r2SCAN ΔSCF on r2SCAN+rVV10 geometries run on chlorinated α-Al2O3(0001) surface with 5.1 nm⁻² terminal Cl and 5.1 nm⁻² bridging OH, surface Al atom (bonded to 3 O and 2 Cl; 1.9 Å below the adsorbate-free surface's top heavy atom) beside the adsorbed product of the step O-H* + Zr(NMe2)4 → O-Zr(NMe2)3* + HNMe2, surface coverage 0.73 nm⁻² (remark: its lab check passed, but had no case like this; its calibration, in a metal, may not carry over; the product may have lower forms) finished: Al 2p3/2 core-level binding energy (CLBE, from the surface's pre-adsorption vacuum level, aligned to one measured peak) = 81.41 eV
r2SCAN ΔSCF on r2SCAN+rVV10 geometries run on bare AlN(10-10), surface Al atom (bonded to 3 N, and to N of the adsorbate; 0.1 Å above the adsorbate-free surface's top heavy atom) beside intact adsorbed SiH3(NMe2), coverage 1.08 per nm² (remark: its lab check passed, but had no case like this; its calibration, in a metal, may not carry over; at best metastable, as a reacted form is lower) finished: Al 2p3/2 core-level binding energy (CLBE, from the surface's pre-adsorption vacuum level, aligned to one measured peak) = 77.92 eV
r2SCAN ΔSCF on r2SCAN+rVV10 geometries run on adsorbate-free Al (111) facet, surface Al atom (bonded to 6 Al, and to C of the adsorbate; 0.5 Å above the adsorbate-free surface's top heavy atom) beside the adsorbed product of the step Pt(MeCp)Me3 → Pt(MeCp)Me2* + Me*, surface coverage 0.91 nm⁻² (remark: its lab check passed, but had no case like this; the product may have lower forms) finished: Al 2p3/2 BE (vs. EF, one-point calibration to experiment) = 72.54 eV, Al 2p3/2 binding energy shift relative to the substrate peak = -0.11 eV, initial-state contribution to the Al 2p3/2 core-level shift relative to the substrate peak = -0.19 eV, final-state contribution to the Al 2p3/2 core-level shift relative to the substrate peak = 0.08 eV
r2SCAN ΔSCF on r2SCAN+rVV10 geometries run on NH2- and NH-covered beta-phase Si3N4(10-10) (4.5 and 4.5 per nm², respectively), Al atom (bonded to 2 C and Cl, and to N of the surface) of intact adsorbed AlMe2Cl, surface coverage 0.76 nm⁻² (remark: its lab check passed, but had no case like this; its calibration, in a metal, may not carry over) finished: Al 2p3/2 core-level binding energy (CLBE, from the surface's pre-adsorption vacuum level, aligned to one measured peak) = 77.63 eV
HSE06 ΔSCF on r2SCAN+rVV10 geometries run on clean monoclinic HfO2(001) slab, Al atom (bonded to 3 C, and to O of the surface) of intact adsorbed AlMe3, surface coverage 0.95 nm⁻² (remark: its lab check passed, but had no case like this; the surface is metastable, as it has a lower form; its calibration, in a metal, may not carry over; at best metastable, as a reacted form is lower) finished: Al 2p3/2 core-level binding energy (CLBE, from the surface's pre-adsorption vacuum level, aligned to one measured peak) = 78.18 eV
RPBE ΔSCF on r2SCAN+rVV10 geometries run on clean (110)-oriented RuAl surface, surface Al atom (bonded to 6 Ru and 2 Al, and to C and Pt of the adsorbate; 0.2 Å above the adsorbate-free surface's top heavy atom) beside intact adsorbed Pt(MeCp)Me3, surface coverage 1.00 nm⁻² (remark: its lab check passed, but had no case like this; partly dissociated, with a bond stretched by over 18%; its calibration, in a metal, may not carry over; at best metastable, as a reacted form is lower) finished: Al 2p3/2 BE (vs. EF, one-point calibration to experiment) = 72.54 eV
HSE06 ΔSCF on r2SCAN+rVV10 geometries run on am-Ta2O5 with a surface OH concentration of 4.7 per nm², Al atom (in C3H7AlO; bonded to O, and to 3 O of the surface) of the adsorbed product of the step O-H* + O-AlMe(OiPr)* → (O)2Al(OiPr)* + CH4 (earlier: AlMe2(OiPr) monomer binds at O-H and loses Me as CH4), surface coverage 0.79 nm⁻² (remark: its lab check passed, but had no case like this; one small patch, and a learned potential made the glass; the surface is metastable, as it has a lower form; its calibration, in a metal, may not carry over; the product may have lower forms) finished: Al 2p3/2 core-level binding energy (CLBE, from the surface's pre-adsorption vacuum level, aligned to one measured peak) = 79.42 eV